First-principles data

CdAu2SiSe4 (No. 31) by PET-OMat-S+D3(BJ) (machine-learned potential) -> volume 25 Å³ per atom
ReSrSi (No. 129) by HISS -> volume 24 Å³ per atom
Ru6Ge2Si (No. 189) by DFT (PBEsol) -> volume 13 Å³ per atom
In4GaP3Sb2 (Imm2) by PET-MAD-S 1.6 (machine-learned potential) -> volume 28 Å³ per atom